Simulation summary

Within DFT (PBEsol), YAg (space group Cmcm) is found to have a density ρ of 6.890 g/cm³, a mean NN distance of 2.978 Å, a cell parameter a of 3.683 Å, a unit-cell edge length b of 10.87 Å, a lattice parameter c of 4.739 Å and an average of the 9 shortest interatomic distances from the Ag site of 3.028 Å.
SrIn (space group Pm-3m) was studied in DFT (r2SCAN), where its density ρ equals 5.023 g/cm³, its mean NN distance equals 3.516 Å, its cell parameter a equals 4.060 Å and its shortest interatomic distance involving In equals 3.516 Å.
Pb2Hg2S3Se (space group R3m) was studied in DFT (PBEsol), where its density ρ equals 8.744 g/cm³, its mean NN distance equals 2.818 Å, its cell parameter a equals 4.082 Å, its lattice parameter c equals 39.11 Å and its average of the 6 shortest interatomic distances from the Hg site equals 2.791 Å.
SrMg2Cu2 (space group I4/mmm) was studied in DFT (PBEsol), where its density ρ equals 4.074 g/cm³, its mean NN distance equals 2.725 Å, its cell parameter a equals 4.276 Å, its lattice parameter c equals 11.74 Å and its average of the 5 shortest interatomic distances from the Cu site equals 2.681 Å.
CoCu3Al6 (space group P3m1) was studied in DFT (r2SCAN), where its density ρ equals 4.818 g/cm³, its mean NN distance equals 2.420 Å, its cell parameter a equals 4.081 Å, its lattice parameter c equals 9.830 Å and its average of the 11 shortest interatomic distances from the Co site equals 2.535 Å.
Ga2Te3 (space group I41md) was studied in DFT (PBEsol), where its density ρ equals 5.040 g/cm³, its mean NN distance equals 2.599 Å, its cell parameter a equals 7.654 Å, its lattice parameter c equals 11.75 Å and its average of the 4 shortest interatomic distances from the Ga site equals 2.638 Å. In experiments on Ga2Te3 (cubic, F-43m), the density is 5.57 g/cm³ (298 K).
Within DFT (r2SCAN), Pb2CuO2ClBr (space group I4mm) is found to have a density ρ of 7.658 g/cm³, a mean NN distance of 2.466 Å, a cell parameter a of 3.985 Å, a lattice parameter c of 17.08 Å and an average of the 4 shortest interatomic distances from the Pb site of 2.631 Å.
Within DFT (r2SCAN), Nb7Ru (space group Im-3m) (uniaxial strain ∥ [001]: +3%) is found to have a density ρ of 8.932 g/cm³, a mean NN distance of 2.832 Å, a shortest bond length from Ru to its first coordination sphere of 2.832 Å, a d_max from Ru to its first coordination shell of 2.832 Å and an avg. transverse strain εT of -0.882 %.
Ba2SrCaP2O (space group Cmcm) was studied in hybrid DFT (HSE06), where its density ρ equals 4.215 g/cm³, its mean NN distance equals 2.739 Å, its cell parameter a equals 16.71 Å, its unit-cell edge length b equals 6.742 Å and its lattice parameter c equals 6.718 Å.
Sr2NiO2Br2 (space group I4/mmm) (spins alternating (110) planes) was studied in rev-vdW-DF2, where its density ρ equals 5.161 g/cm³ and its mean NN distance equals 2.474 Å.
Au7Ag2 (space group P-31m) was studied in DFT (r2SCAN), where its density ρ equals 16.84 g/cm³, its mean NN distance equals 2.901 Å, its cell parameter a equals 5.038 Å, its lattice parameter c equals 7.154 Å and its average of the 12 shortest interatomic distances from the Ag site equals 2.904 Å.
Within DFT (PBEsol), NiFe8Pt3 (space group P2/m) is found to have a density ρ of 12.26 g/cm³, a mean NN distance of 2.544 Å, a cell parameter a of 5.172 Å, a unit-cell edge length b of 3.660 Å, a lattice parameter c of 8.219 Å and a conventional unit cell angle β of 108.3 °.
Within DFT (PBEsol), MnTa2Se4 (space group C2/m) is found to have a density ρ of 9.034 g/cm³, a mean NN distance of 2.578 Å, a cell parameter a of 13.82 Å, a unit-cell edge length b of 3.462 Å, a lattice parameter c of 6.266 Å and a conventional unit cell angle β of 116.0 °.
Within DFT (r2SCAN), Hf6SnBi2 (space group P-6) is found to have a density ρ of 13.01 g/cm³ and a mean NN distance of 2.913 Å.
Within DFT (PBEsol), InMnVCl6 (space group P312) is found to have a density ρ of 3.147 g/cm³, a mean NN distance of 2.463 Å, a cell parameter a of 6.320 Å, a lattice parameter c of 6.612 Å and an average of the 2 shortest interatomic distances from the Cl site of 2.429 Å.
TiPbC2 (space group P3m1) was studied in r²SCAN+rVV10, where its density ρ equals 6.828 g/cm³, its mean NN distance equals 2.023 Å, its cell parameter a equals 3.556 Å, its lattice parameter c equals 24.79 Å and its mean first-shell distance at the Ti site equals 2.049 Å.
lacunar spinel V4GaS8 (space group F-43m) (under biaxial strain of +0.75% in the (001) plane) was studied in DFT (r2SCAN), where its density ρ equals 3.901 g/cm³, its mean NN distance equals 2.270 Å, its shortest bond length from Ga to its first coordination sphere equals 2.280 Å, its d_max from Ga to its first coordination shell equals 2.280 Å and its (001) out-of-plane strain equals -0.618 %.
C9H7P3 (space group P-1) was studied in rVV10, where its density ρ equals 1.404 g/cm³, its mean NN distance equals 1.244 Å, its cell parameter a equals 3.999 Å, its unit-cell edge length b equals 9.309 Å, its lattice parameter c equals 13.50 Å and its mean first-shell distance at the P site equals 1.717 Å.
Cu2Au3Sb (space group Cmmm) was studied in DFT (PBEsol), where its density ρ equals 14.16 g/cm³, its mean NN distance equals 2.737 Å, its cell parameter a equals 4.132 Å, its unit-cell edge length b equals 12.28 Å, its lattice parameter c equals 3.880 Å and its average of the 12 shortest interatomic distances from the Sb site equals 2.899 Å.
Within DFT (r2SCAN), Nb2Co3 (space group I4/mmm) (remark: doubtful: a missing or small moment may come from starting with too little spin, or none) is found to have a density ρ of 9.077 g/cm³, a mean NN distance of 2.538 Å, a cell parameter a of 3.135 Å, a lattice parameter c of 13.50 Å and an average of the 14 shortest interatomic distances from the Co site of 2.760 Å.
Within DFT (r2SCAN), WCuRu3 (space group Cm) is found to have a density ρ of 13.31 g/cm³, a mean NN distance of 2.615 Å, a cell parameter a of 8.399 Å, a unit-cell edge length b of 3.794 Å, a lattice parameter c of 5.988 Å and a conventional unit cell angle β of 134.0 °.
Within DFT (PBEsol), NaNdO2 (space group R-3m) is found to have a density ρ of 5.615 g/cm³, a mean NN distance of 2.404 Å, a cell parameter a of 3.514 Å, a lattice parameter c of 16.52 Å and an average of the 6 shortest interatomic distances from the Na site of 2.564 Å.
Sr2HgGe (space group P4/mmm) (P4/mmm-ordered, unlike-pair fraction 33%) was studied in DFT (r2SCAN), where its density ρ equals 6.253 g/cm³ and its mean NN distance equals 3.345 Å.
Within DFT (PBEsol), CaLi4As2 (space group R-3m) is found to have a density ρ of 2.942 g/cm³, a mean NN distance of 2.621 Å, a cell parameter a of 4.318 Å, a lattice parameter c of 22.82 Å and an average of the 10 shortest interatomic distances from the As site of 2.783 Å.
Within DFT (r2SCAN), Sr2Ru4CuSb3 (space group P-4m2) is found to have a density ρ of 7.972 g/cm³, a mean NN distance of 2.756 Å, a cell parameter a of 4.473 Å, a lattice parameter c of 10.50 Å and a mean first-shell distance at the Ru site of 2.595 Å.
Within DFT (r2SCAN), MoSi3C4 (space group Fmm2) (ordered variant in Aem2) is found to have a density ρ of 4.203 g/cm³, a mean NN distance of 1.918 Å, a cell parameter a of 6.351 Å, a unit-cell edge length b of 6.352 Å and a lattice parameter c of 8.941 Å.
Sr2MnN2O8 (space group C2/m) was studied in hybrid DFT (HSE06), where its density ρ equals 3.673 g/cm³, its mean NN distance equals 1.603 Å, its cell parameter a equals 11.54 Å, its unit-cell edge length b equals 4.937 Å, its lattice parameter c equals 6.285 Å and its conventional unit cell angle β equals 102.8 °.
Within DFT (PBEsol), Cs3PO2S2 (space group Imm2) is found to have a density ρ of 3.696 g/cm³, a mean NN distance of 2.280 Å, a cell parameter a of 6.694 Å, a unit-cell edge length b of 10.20 Å, a lattice parameter c of 6.922 Å and an average of the 2 shortest interatomic distances from the P site of 1.546 Å.
La6GeAs2 (space group Amm2) was studied in DFT (r2SCAN), where its density ρ equals 6.706 g/cm³, its mean NN distance equals 3.156 Å, its cell parameter a equals 4.347 Å, its unit-cell edge length b equals 14.44 Å, its lattice parameter c equals 8.332 Å and its average of the 9 shortest interatomic distances from the As site equals 3.244 Å.
Sc2SO5 (space group P1) (pressurized to 5 GPa) was studied in hybrid DFT (HSE06), where its density ρ equals 3.606 g/cm³, its mean NN distance equals 1.791 Å and its mean first-shell distance at the Sc site equals 2.135 Å.
Within DFT (r2SCAN), Zn2PtO4 (space group Imma) (Imma-ordered, unlike-pair fraction 62%) is found to have a density ρ of 8.388 g/cm³, a mean NN distance of 2.028 Å, a cell parameter a of 6.117 Å, a unit-cell edge length b of 8.099 Å and a lattice parameter c of 6.232 Å.
ZnIn4Sb4S (space group R3m) was studied in DFT (r2SCAN), where its density ρ equals 5.347 g/cm³, its mean NN distance equals 2.700 Å, its cell parameter a equals 4.536 Å, its lattice parameter c equals 54.57 Å and its average of the 4 shortest interatomic distances from the Zn site equals 2.668 Å.